With PET-OMat-S (machine-learned potential), we obtain for Ru₂V₂CN₃ (No. 65) a cell volume per atom of 9.5 Å3/atom.